DFT results

β-moly disilicide (P6222), Cu interstitial defect
functional: HSE06
d_min(Cu–Si), q = +1: 2.07 Å
d_min(Cu–Si), q = 0: 2.08 Å